Computed values

At the mBEEF level, the (100) facet of Mg$_2$C$_3$ (C2/m, monoclinic) (d$_{slab}$ = 18.6 Å) shows a surface energy of 1.68 J/m².
According to vdW-DF2, the (101) facet of Sr$_5$Ca (P4/mmm, tetragonal) (d$_{slab}$ = 13.2 Å) (remark: doubtful: it includes the strain energy of another functional's geometry) has a surface energy of 0.36 J/m².
According to r2SCAN-L, the (100) surface of SrPtAgGa2 (P4/nmm) (6.6 Å film) (remark: doubtful: it includes the strain energy of another functional's geometry) has a surface energy of 0.85 J/m².
At the r2SCAN meta-GGA level, the (010) facet of InAlN$_2$ (Pna2$_1$, orthorhombic) (d$_{slab}$ = 16.6 Å) shows a surface energy of 1.96 J/m².
At the r2SCAN+rVV10 level, the (001) surface of Hf2TiC2 (C2/m) (5.9 Å film) (remark: doubtful: it includes the strain energy of another functional's geometry) shows a surface energy of 2.41 J/m².
According to HSE06 hybrid DFT, the (001) surface of PbO2 (Pnma) (8.5 Å film) (remark: doubtful: it includes the strain energy of another functional's geometry) has a surface energy of 0.85 J/m².
At the r2SCAN meta-GGA level, the (010) facet of ScAgF$_4$ (P2$_1$/c, monoclinic) (d$_{slab}$ = 7.8 Å) (remark: doubtful: it includes the strain energy of another functional's geometry) shows a surface energy of 0.66 J/m².
At the EAM (force field) level, the (10-10) facet of W$_2$Co$_3$Ni$_3$ (R32, rhombohedral) (d$_{slab}$ = 3.9 Å) shows a surface energy of 1.68 J/m².